{"compound": "CdGe5Mo2O12", "space_group": "P312, trigonal", "method": "r2SCAN+U", "formation energy [eV/atom]": -1.70}
{"compound": "SrY3HfN5", "space_group": "Immm, orthorhombic", "method": "r2SCAN", "calculated E_gap [eV]": 0.56}
{"compound": "MgZnScAlS5", "space_group": "P3m1, trigonal", "system": "(01-12) surface plane", "method": "r2SCAN+rVV10", "surface energy γ [J/m^2]": 0.73}
{"compound": "Fe9Al13Ge2", "space_group": "C2/m, monoclinic", "system": "(001) surface plane", "method": "r2SCAN", "surface energy γ [J/m^2]": 1.39}
{"compound": "Mo2CoB2", "space_group": "P4/mbm", "system": "double counting: fixed, bands: r2scan, kelvin: 600", "method": "r2SCAN+DMFT at 600 K with a fixed double counting", "magnetic-ion contribution to the states at the poorer edge of the DMFT gap (0 if there is no gap or a wide band sets it) [%]": 0.00}
{"compound": "Y3S5", "space_group": "P21/c, monoclinic", "method": "r2SCAN+rVV10", "cell volume per atom [Å^3/atom]": 21.4}
{"compound": "RbTiTe2", "space_group": "C2/c, monoclinic", "method": "r2SCAN", "remark": "the magnetic order is undecided", "net spin moment [μB per atom]": 0.25}
{"compound": "Mg2Ga2O3", "space_group": "P-3m1, trigonal", "method": "r2SCAN", "cell volume per atom [Å^3/atom]": 11.8}
{"compound": "Ti3Mn3C", "space_group": "Fd-3m, cubic", "system": "double counting: fixed, bands: pbesol, kelvin: 600", "method": "PBEsol+DMFT at 600 K with a fixed double counting, paramagnetic", "energy gap from paramagnetic DMFT [eV]": 0.0, "DFT+DMFT mass enhancement factor": 1.49, "DMFT Sommerfeld coefficient per mole of formula units [mJ/(mol K²)]": 26.8, "maximum persistent local magnetic moment along one axis in the paramagnetic state (DMFT) [μ_B]": 0.66, "max. local √⟨m_z²⟩ (DMFT) [μ_B]": 2.13}
{"compound": "RbPbCl3", "space_group": "I4mm, tetragonal", "method": "r2SCAN+rVV10", "cell volume per atom [Å^3/atom]": 36.5}
{"compound": "HfMoO4", "space_group": "P4/mmm, tetragonal", "method": "r2SCAN+U", "calculated E_gap [eV]": 3.09}
{"compound": "wurtzite-derived MnGeN2", "system": "(001) surface plane", "method": "r2SCAN", "remark": "may be polar", "surface energy γ [J/m^2]": 1.72}
{"compound": "Au2WTe4", "space_group": "I-42m, tetragonal", "method": "r2SCAN+rVV10", "net spin moment [μB per atom]": 0.00}
{"compound": "BeMn2F6", "space_group": "C2/c, monoclinic", "method": "r2SCAN+U", "crystal density [g/cc]": 3.60, "energy above the convex hull of competing phases [meV/atom]": 21}
{"compound": "Cu3Co4O7", "space_group": "P-3m1, trigonal", "method": "r2SCAN+U", "cell volume per atom [Å^3/atom]": 10.1}
{"compound": "MgMn3Te4", "space_group": "P4/nmm", "method": "HSE06", "calculated direct band gap [eV]": 1.09, "bandgap calculated with spin–orbit coupling (SOC) [eV]": 0.53}